At the SevenNet-l3i5+D3(BJ) (machine-learned potential) level, zinc-blende AlP ((110) biaxial strain, ε = +1.2%) shows an energy relative to the unstrained cell of 3.162 meV/atom and a mean in-plane stress, positive in tension of 2.065 GPa.
According to PET-OMat-S (machine-learned potential), Co2SiO4 (Fd-3m) (+0.5% biaxial strain in the (001) plane) has an energy relative to the unstrained cell of 0.484 meV/atom and a mean in-plane stress, positive in tension of 1.509 GPa.
At the r2SCAN meta-GGA level, Sn2GeSi7 (Imm2) (+3% shear strain between [001] and [100]) shows an energy relative to the unstrained cell of 4.062 meV/atom and a shear stress of 1.895 GPa.
According to PET-OMAD-S (machine-learned potential), TiGeSi (C2/c, No. 15) (+0.5% axial strain in the [100] direction) has an energy relative to the unstrained cell of 0.280 meV/atom and a uniaxial stress, positive in tension of 1.218 GPa.
At the DFT (PBEsol) level, Pb2TeS (P4/mmm, No. 123) (applied [110]–[001] shear of +1.8%) shows an energy relative to the unstrained cell of 0.371 meV/atom and a shear stress of 0.277 GPa.
At the DFT (PBE) level, Al4PAs3 (Pmm2, No. 25) ((001) biaxial strain, ε = +2%) shows an energy relative to the unstrained cell of 6.079 meV/atom and a mean in-plane stress, positive in tension of 2.088 GPa.
According to DFT (PBEsol), ZrAs (Fm-3m) (+1.5% biaxial strain in the (001) plane, other dimensions held) (remark: doubtful) has an energy relative to the unstrained cell of 8.931 meV/atom.
At the DFT (PBE) level, Al2InGaO6 (R3) (+1% biaxial strain in the (0001) plane) shows an energy relative to the unstrained cell of 2.622 meV/atom and a mean in-plane stress, positive in tension of 4.446 GPa.
At the Tersoff (force field) level, GeSi3 (R3m, No. 160) ((0001) biaxial strain, ε = -0.75%) shows an energy relative to the unstrained cell of 1.524 meV/atom and a mean in-plane stress, positive in tension of -1.591 GPa.
According to GFN1-xTB (tight binding), Si3Ge5 (Pmm2, No. 25) ((100) biaxial strain, ε = -0.75%) has an energy relative to the unstrained cell of 1.178 meV/atom and a mean in-plane stress, positive in tension of -1.075 GPa.
At the DFT (PBEsol) level, FeCoSi4 (R-3m, No. 166) ((0001) plane strained biaxially by +2.4%, remaining dimensions unchanged) (remark: doubtful) shows an energy relative to the unstrained cell of 17.76 meV/atom.
According to CHGNet 0.3.0 (machine-learned potential), VNbO4 (Cmmm, No. 65) (-3% axial strain in the [100] direction) has an energy relative to the unstrained cell of 9.391 meV/atom and a uniaxial stress, positive in tension of -8.690 GPa.
According to DFT (PBEsol), wurtzite SiGe (-1.2% axial strain in the [11-20] direction) has an energy relative to the unstrained cell of 1.510 meV/atom and a uniaxial stress, positive in tension of -1.856 GPa.
At the PET-OMat-S+D3(BJ) (machine-learned potential) level, In2Ga2SSe3 (P3m1, No. 156) ((0001) biaxial strain, ε = +1.5%) shows an energy relative to the unstrained cell of 3.335 meV/atom and a mean in-plane stress, positive in tension of 1.322 GPa.
According to DFT (PBEsol), YAlO3 (R-3c, No. 167) ((0001) biaxial strain, ε = +1%) has an energy relative to the unstrained cell of 2.868 meV/atom and a mean in-plane stress, positive in tension of 4.832 GPa.
At the rigid-ion Morse (force field) level, GeSi3O8 (Cmmm, No. 65) ((001) biaxial strain, ε = +1%) shows an energy relative to the unstrained cell of 2.218 meV/atom and a mean in-plane stress, positive in tension of 3.997 GPa.
At the DFT (PBE) level, Ba2TiSnO6 (P4/mmm) (-2% biaxial strain in the (110) plane) shows an energy relative to the unstrained cell of 11.74 meV/atom and a mean in-plane stress, positive in tension of -7.015 GPa.
At the DFT (PBE) level, MgSnSiO5 (Amm2, No. 38) (+0.8% axial strain in the [001] direction) shows an energy relative to the unstrained cell of 0.421 meV/atom and a uniaxial stress, positive in tension of 1.522 GPa.
According to PET-OMat-S (machine-learned potential), Cr2GaAs (P21) (+2.25% shear strain between [100] and [010]) has an energy relative to the unstrained cell of 1.817 meV/atom and a shear stress of 1.790 GPa.
According to PET-OMAD-S (machine-learned potential), tetragonal HfO2 (+1% axial strain in the [001] direction) has an energy relative to the unstrained cell of 0.964 meV/atom and a uniaxial stress, positive in tension of 2.714 GPa.
According to PBE+D3(BJ)-ATM, SnZrO3 (R3m, No. 160) ((0001) plane strained biaxially by +1%, remaining dimensions unchanged) has an energy relative to the unstrained cell of 3.006 meV/atom and a mean in-plane stress, positive in tension of 3.202 GPa.
At the CHGNet 0.3.0 (machine-learned potential) level, W6MoN7 (P-6m2, No. 187) ((11-20) biaxial strain, ε = +1%) shows an energy relative to the unstrained cell of 2.763 meV/atom and a mean in-plane stress, positive in tension of 3.978 GPa.
At the PET-MAD-S 1.6 (machine-learned potential) level, NbP (P-6m2) (-1.5% biaxial strain in the (0001) plane) shows an energy relative to the unstrained cell of 6.274 meV/atom and a mean in-plane stress, positive in tension of -4.261 GPa.
At the DFT (PBE) level, MoGeSi (Cmcm, No. 63) ((010) biaxial strain, ε = +2%) shows an energy relative to the unstrained cell of 14.04 meV/atom and a mean in-plane stress, positive in tension of 7.651 GPa.